Computed values

Task: estimate the r2SCAN+rVV10 result for a (10-12) slab of AlB2-type hafnium diboride (P6/mmm).
Answer: surface formation energy 4.0 J/m²

Task: estimate the r2SCAN+rVV10 result for a (211) slab of Cu2ZnZr (Fm-3m).
Answer: WF 4.1 eV

Task: estimate the r2SCAN result for the (100) surface of Si31Bi (I-43m).
Answer: surface formation energy 1.5 J/m²

Task: estimate the r2SCAN result for Cu (Fm-3m).
Answer: net magnetization 0.0 μ_B/atom

Task: estimate the r2SCAN+rVV10 result for the (213) surface of Zn3Al (I4/mmm).
Answer: WF 4.2 eV

Task: estimate the r2SCAN+rVV10 result for the (001) surface of CaIr2Ge2 (I4/mmm).
Answer: surface formation energy 1.2 J/m²

Q: What does r2SCAN+rVV10 give for the (112) surface of LaRhIn2 (Cmcm)?
A: The WF is 3.8 eV.

Task: estimate the r2SCAN result for a (211) slab of ClS15Zn16 (I-43m).
Answer: surface formation energy 0.5 J/m²